Crystal  Symmetry  System  Method  Surface energy [J/m2]
Mg2Rh3In  P4/mmm  (110) surface, 4.4 Å film  DFT (PBEsol)  1.62
SrMgPdGe₂  I4̄m2  (100) slab, 8.6 Å thick film  MACE-MPA-0 (machine-learned potential)  0.84